Task: estimate the TASK on r2SCAN+rVV10 geometries result for 2H-WS2 (space group P63/mmc) with P replacing 1% of the S atoms (3.7×10²⁰ cm⁻³) (bulk layered crystal, periodic array of neutral dopants, at the undoped r2SCAN+rVV10 lattice, no spin-orbit coupling) (remark: not checked against measurements).
Answer: calculated bandgap of the undoped material 1.374 eV

Task: estimate the r²SCAN result for Ge (Fd-3m) with Al on 0.463% of the Ge sites (2.0×10²⁰ cm⁻³) (periodic array of neutral dopants, at the undoped r2SCAN lattice, no spin-orbit coupling, conduction band edge taken at L) (remark: not checked against measurements; the band edge that is followed isn't the host's outermost in this method).
Answer: calculated bandgap of the undoped material 0.448 eV

Q: What does LAK on r2SCAN geometries give for P-4m2 Si3Ge doped with 1.5×10²¹ cm⁻³ Sb (12.5% of the Ge sites) (ordered alloy, periodic array of neutral dopants, at the undoped r2SCAN lattice, no spin-orbit coupling) (remark: not checked against measurements)?
A: The calculated bandgap of the undoped material is 0.929 eV.

Task: estimate the HSE06 on r2SCAN geometries result for cubic SiC (3C, F-43m) with 3.12% of the silicon atoms replaced by nitrogen (1.5×10²¹ cm⁻³) (periodic array of neutral dopants, at the undoped r2SCAN lattice, site symmetry 3m, no spin-orbit coupling) (remark: not checked against measurements).
Answer: calculated bandgap of the undoped material 2.223 eV and calculated minimum filled-to-empty band gap E_gap of the doped material across the Brillouin-zone sampling points 1.143 eV